[DD-r2SCAN] GaAs (gallium monoarsenide), sodium substituting for gallium (NaGa), overall spin moment 0 μB when the defect charge is 0, 1 μB when it is -1 (remark: the spin is unsure; may be a broken-symmetry spin state): ε(0/-) − Ev = 0.22 eV, Ec − ε(0/-) = 1.12 eV
[DFT-HSE06] InAl7N8 [Cm], Na on In's site, an ordered alloy (remark: a charge may not be stable; the host's gap may be too narrow): ε(+/0) − Ev = 0.88 eV, Ec − ε(+/0) = 3.66 eV
[DFT-r2SCAN] InGaZnO₄ (indium gallium zinc oxide) [P2/m], pair made of an interstitial fluorine atom and an interstitial fluorine atom (Fᵢ–Fᵢ), ordered cations, spin moment of 1 μB in the -1 charge state and 0 μB in the -2 charge state, with the -2 state in a metastable geometry (remark: one charge is never the lowest (negative U); this method missed its lab check): ε(-/2-) − Ev = 1.04 eV, Ec − ε(-/2-) = 0.75 eV
[DD-r2SCAN] monoclinic zirconium oxide [P2₁/c], pair made of titanium substituting for zirconium and lanthanum substituting for zirconium (TiZr–LaZr), ground-state configuration in each charge state (remark: not checked against measurements): ε(-/2-) − Ev = 4.45 eV, d(ET − EV)/dp, -1/-2 level = 14 meV/GPa, pressure dependence of the (-1/-2) level depth below EC, d(EC − ET)/dP = -12 meV/GPa
[r2SCAN with HSE06 band edges] macedonite (lead titanium oxide), interstitial cobalt atom (Coᵢ) (remark: a lower state may be missing; less sure for a partly filled d or f shell; the host's gap is unsure): ε(+/0) − Ev = 2.67 eV, Ec − ε(+/0) = 0.39 eV
[DFT-r2SCAN] CdTe (cadmium(II) telluride), antimony substituting for cadmium (SbCd), overall spin moment 0 μB when the defect charge is +1, 1 μB when it is 0 (remark: this method missed its lab check): ε(+/0) − Ev = 1.11 eV, Ec − ε(+/0) = 0.07 eV
[DFT-HSE06] InAlP₂ [P4̄m2], cadmium substituting for indium (CdIn) (remark: may be too deep; not checked against measurements): ε(0/-) − Ev = 0.28 eV, Ec − ε(0/-) = 1.99 eV
[r2SCAN+rVV10 on r2SCAN geometries] single Ca atom inserted into an amorphous SiCN:H network with 21 at.% H, average of the lowest-energy sites of the cells (remark: not checked against measurements; the glass is a bond-switching model; the guest binds to a flaw of the glass in some cells; a charge between them is left out, as it didn't stay on the guest): ε(2+/0) − Ev = 0.76 eV
[r2SCAN+rVV10+SOC] vacancy of Pt beside an adatom of H in free-standing monolayer 1T-PtSe2 (remark: depends on the cell's size; an unsure charge correction; such values missed their lab check): ε(2+/+) − Ev = -0.94 eV, Ec − ε(2+/+) = 2.33 eV, absolute (+2/+1) transition level (vacuum level = 0) = -6.69 eV
[DFT-r2SCAN] anatase (titanium(IV) oxide), zinc substituting for titanium (ZnTi), overall spin moment 2 μB when the defect charge is +2, 1 μB when it is +1 (remark: the same atoms are lower as another defect; one charge would lose its carrier to a band; the host itself traps this carrier about as well; this method missed its lab check): ε(2+/+) − Ev = -0.03 eV, Ec − ε(2+/+) = 2.56 eV
[dielectric-dependent range-separated hybrid r2SCAN] tin ad-atom on a single freestanding sheet of 2H-phase WS₂ (remark: a charge is only barely stable; such values missed their lab check): ε(2+/+) − Ev = 0.12 eV, Ec − ε(2+/+) = 2.81 eV, absolute (+2/+1) transition level (vacuum level = 0) = -6.31 eV
[HSE06 on r2SCAN geometries] Ir interstitial in a-GeSe₂, average of the lowest-energy sites of the cells (remark: not checked against measurements; a learned potential made the glass; the guest binds to a flaw of the glass in some cells): ε(+/0) − Ev = 0.90 eV, ε(0/-) − Ev = 0.93 eV
[DFT-HSE06] Ge (germanium), pair made of an interstitial fluorine atom and a monovacancy (Fᵢ–V_Ge), ground-state configuration in each charge state: ε(+/0) − Ev = 0.11 eV, d(ET − EV)/dp, +1/0 level = -11 meV/GPa, pressure dependence of the (+1/0) level depth below EC, d(EC − ET)/dP = 63 meV/GPa
[dielectric-dependent range-separated hybrid r2SCAN] single silver atom adsorbed on a suspended InSe monolayer (remark: such values missed their lab check): ε(+/0) − Ev = 2.28 eV, Ec − ε(+/0) = 0.90 eV, absolute (+1/0) transition level (vacuum level = 0) = -4.66 eV, ε(0/-) − Ev = 2.74 eV, Ec − ε(0/-) = 0.44 eV, absolute (0/-1) transition level (vacuum level = 0) = -4.21 eV
[HISS] hafnon (hafnium(IV) silicate), zinc substituting for hafnium (ZnHf), overall spin moment 2 μB when the defect charge is +2, 1 μB when it is +1 (remark: the same atoms are lower as another defect; this method missed its lab check): ε(2+/+) − Ev = 0.62 eV, Ec − ε(2+/+) = 7.59 eV
[dielectric-dependent range-separated hybrid r2SCAN] adjacent Nb-on-Mo and C-on-S substitution pair in suspended monolayer 2H-MoS₂ (remark: a charge is only barely stable; such values missed their lab check): ε(-/2-) − Ev = 2.74 eV, Ec − ε(-/2-) = 0.01 eV, absolute (-1/-2) transition level (vacuum level = 0) = -3.92 eV
[DFT-HSE06] Si substituting for Sn in free-standing monolayer SnO (remark: the defect holds the carrier little better than the perfect sheet does; the same atoms are lower as another defect; an unsure charge correction; such values missed their lab check): ε(-/2-) − Ev = 3.76 eV, Ec − ε(-/2-) = 0.23 eV, absolute (-1/-2) transition level (vacuum level = 0) = -2.34 eV
[HISS] 4H-carborundum [P6₃mc], pair made of a carbon self-interstitial and sulfur substituting for carbon (Cᵢ–S_C), at the h site of C, total magnetic moment 0 μ_B for q = 0 and 1 μ_B for q = -1 (remark: it has rearranged away from the named sites; this method missed its lab check): ε(0/-) − Ev = 3.45 eV, Ec − ε(0/-) = 0.23 eV
[DFT-r2SCAN] MgO [Fm-3m], Au on Mg's site, net spin 1 μB at charge +2 and 2 μB at charge +1 (remark: the spin is unsure; this method missed its lab check): ε(2+/+) − Ev = 0.68 eV, Ec − ε(2+/+) = 5.01 eV
[r2SCAN with HSE06 band edges + a polaron self-interaction correction] zinc blende aluminum monophosphide [F4̄3m], calcium substituting for aluminum (CaAl) (remark: may be too deep; a charge may not be stable; this method missed its lab check): ε(0/-) − Ev = 0.78 eV, Ec − ε(0/-) = 1.50 eV
[DD-RSH-CAM] rhombohedral YOF [R-3m], Ca on Y's site (remark: the carriers may be the host's own; a charge may not be stable; the host's gap may be too wide; this method missed its lab check): ε(2+/+) − Ev = 2.33 eV, Ec − ε(2+/+) = 6.20 eV
[DFT-HSE06] B-Nb2O5 [C2/c], interstitial W (remark: a lower state may be missing; spin-orbit coupling matters here, and is left out; less sure for a partly filled d or f shell; the host's gap is unsure; the guest may have taken a host atom's site; this method missed its lab check): ε(4+/2+) − Ev = 3.35 eV, Ec − ε(4+/2+) = 0.73 eV
[r2SCAN+rVV10] an adatom of N on free-standing monolayer 1T-PtS2 (remark: the same atoms are lower as another defect; such values missed their lab check): ε(+/0) − Ev = -0.03 eV, Ec − ε(+/0) = 2.09 eV, absolute (+1/0) transition level (vacuum level = 0) = -6.71 eV, ε(0/-) − Ev = 1.21 eV, Ec − ε(0/-) = 0.85 eV, absolute (0/-1) transition level (vacuum level = 0) = -5.47 eV
[DFT-HSE06] Mg₃CdTe₄ [P4̄3m], carbon substituting for magnesium (CMg), chemically ordered alloy (remark: spin-orbit coupling matters here, and is left out; a charge may not be stable; the host's gap may be too narrow): ε(2-/3-) − Ev = 2.74 eV, Ec − ε(2-/3-) = 0.01 eV
[HISS] monoclinic hafnium dioxide [P2₁/c], interstitial tungsten atom (Wᵢ), overall spin moment 1 μB when the defect charge is -3, 0 μB when it is -4 (remark: one charge is never the lowest (negative U); this method missed its lab check): ε(3-/4-) − Ev = 6.13 eV, Ec − ε(3-/4-) = 0.45 eV
[HSE06 + a hydrogenic model with r2SCAN's band mass] MgZnO₂ [Pmc2₁], lanthanum substituting for magnesium (LaMg), chemically ordered alloy (remark: less sure for a partly filled d or f shell; the host's gap may be too narrow; this method missed its lab check): ε(+/0) − Ev = 3.78 eV, Ec − ε(+/0) = 0.08 eV
[DD-RSH-CAM] Al₂SbAs [P4̄m2], interstitial hydrogen atom (Hᵢ), chemically ordered alloy (remark: a lower state may be missing; spin-orbit coupling matters here, and is left out; this method missed its lab check): ε(+/-) − Ev = 0.63 eV, Ec − ε(+/-) = 0.79 eV
[DD-RSH-CAM] ScAl₇N₈ [Cm], interstitial argon atom (Arᵢ), chemically ordered alloy (remark: the carriers may be the host's own; a lower state may be missing; a charge may not be stable; not converged with the cell's size; this method missed its lab check): ε(+/0) − Ev = 2.36 eV, Ec − ε(+/0) = 3.64 eV
[DFT-r2SCAN] rhombohedral lanthanum aluminum oxide [R3̄c], pair made of magnesium substituting for aluminum and calcium substituting for lanthanum (MgAl–CaLa), ground-state configuration in each charge state (remark: the pair may not be bound; one charge would lose its carrier to a band; not checked against measurements): ε(0/2-) − Ev = -0.14 eV
[DD-r2SCAN] bixbyite indium sesquioxide, arsenic substituting for oxygen (AsO), overall spin moment 1 μB when the defect charge is +2, 0 μB when it is +1 (remark: it has rearranged away from the named sites; one charge is never the lowest (negative U)): ε(2+/+) − Ev = 2.00 eV, Ec − ε(2+/+) = 1.52 eV
[DD-PBE0 on r2SCAN geometries] Co interstitial in a-GeO₂, average of the lowest-energy sites of the cells (remark: not checked against measurements; a learned potential made the glass; an electronic state is unsure; this method may prefer other sites): ε(3+/2+) − Ev = 0.76 eV
[DFT-HSE06] diamond cubic Si [Fd-3m], In on Si's site next to interstitial Ni, in its lowest form at each charge: ε(+/0) − Ev = 0.12 eV, d(ET − EV)/dp, +1/0 level = 3 meV/GPa, pressure dependence of the (+1/0) level depth below EC, d(EC − ET)/dP = -20 meV/GPa